| compound | case | functional | remark | total electron-impact ionization cross section at 100 eV [Å²] | total electron-impact ionization cross section at 200 eV [Å²] | total electron-impact ionization cross section at 500 eV [Å²] | total electron-impact ionization cross section at 1000 eV [Å²] |
|---|---|---|---|---|---|---|---|
| gaseous ZnCl2(NH3) | name: amminedichlorozinc | binary-encounter-Bethe (BEB) theory on Hartree-Fock orbitals with an ωB97M-V threshold | not checked against measurements | 12.0 | 9.66 | 5.90 | 3.67 |
| gaseous GaF2I | name: difluoroiodogallium | binary-encounter-Bethe (BEB) theory on Hartree-Fock orbitals with an ωB97M-V threshold | not checked against measurements | 8.52 | 7.15 | 4.54 | 2.88 |
| gaseous BH3(thf) | name: trihydrido(tetrahydrofuran)boron | binary-encounter-Bethe (BEB) theory on Hartree-Fock orbitals with an ωB97M-V threshold | not checked against measurements | 13.7 | 11.0 | 6.48 | 3.94 |
| gaseous YCl3(CO) | name: carbonyltrichloroyttrium | binary-encounter-Bethe (BEB) theory on Hartree-Fock orbitals with an ωB97M-V threshold | not checked against measurements; Hartree-Fock's electronic state may differ from DFT's | 14.9 | 11.8 | 6.91 | 4.19 |
| gaseous Nb(SiH3)F4 | name: tetrafluoro(silyl)niobium | binary-encounter-Bethe (BEB) theory on Hartree-Fock orbitals with an ωB97M-V threshold | not checked against measurements; Hartree-Fock's electronic state may differ from DFT's | 10.8 | 9.44 | 6.03 | 3.79 |
| gaseous NO2 | name: nitrogen dioxide | binary-encounter-Bethe (BEB) theory on Hartree-Fock orbitals with an ωB97M-V threshold | not checked against measurements | 3.95 | 3.54 | 2.29 | 1.44 |
| gaseous SiEtCl3 | name: trichloro(ethyl)silane | binary-encounter-Bethe (BEB) theory on Hartree-Fock orbitals with an ωB97M-V threshold | not checked against measurements | 16.1 | 12.6 | 7.25 | 4.36 |
| gaseous GaBr3(OMe2) | name: tribromo(dimethyl ether)gallium | binary-encounter-Bethe (BEB) theory on Hartree-Fock orbitals with an ωB97M-V threshold | not checked against measurements | 20.0 | 15.7 | 9.23 | 5.64 |
| gaseous WF6(NMe3) | name: hexafluoro(trimethylamine)tungsten | binary-encounter-Bethe (BEB) theory on Hartree-Fock orbitals with an ωB97M-V threshold | not checked against measurements; Hartree-Fock's electronic state may differ from DFT's | 17.9 | 16.0 | 10.3 | 6.51 |
| gaseous NFBr2 | name: dibromofluoroamine | binary-encounter-Bethe (BEB) theory on Hartree-Fock orbitals with an ωB97M-V threshold | not checked against measurements | 9.56 | 7.66 | 4.55 | 2.77 |
| gaseous SiH3(CH2SiMe3) | name: (trimethylsilylmethyl)silane | binary-encounter-Bethe (BEB) theory on Hartree-Fock orbitals with an ωB97M-V threshold | not checked against measurements | 17.9 | 13.8 | 7.87 | 4.71 |
| gaseous HCOOMe | name: methyl formate | binary-encounter-Bethe (BEB) theory on Hartree-Fock orbitals with an ωB97M-V threshold | not checked against measurements | 7.22 | 6.15 | 3.81 | 2.36 |
| gaseous TaO2Cl | name: chlorodioxotantalum | binary-encounter-Bethe (BEB) theory on Hartree-Fock orbitals with an ωB97M-V threshold | not checked against measurements; Hartree-Fock's electronic state may differ from DFT's | 9.49 | 7.91 | 4.83 | 2.97 |
| gaseous SiH3(iBu) | name: isobutylsilane | binary-encounter-Bethe (BEB) theory on Hartree-Fock orbitals with an ωB97M-V threshold | not checked against measurements | 14.3 | 11.1 | 6.40 | 3.85 |
| gaseous AsOCl3 | name: trichlorooxoarsenic | binary-encounter-Bethe (BEB) theory on Hartree-Fock orbitals with an ωB97M-V threshold | not checked against measurements | 12.4 | 9.93 | 5.83 | 3.53 |
| gaseous SbHCl2 | name: dichlorohydridoantimony | binary-encounter-Bethe (BEB) theory on Hartree-Fock orbitals with an ωB97M-V threshold | not checked against measurements | 10.2 | 7.65 | 4.30 | 2.56 |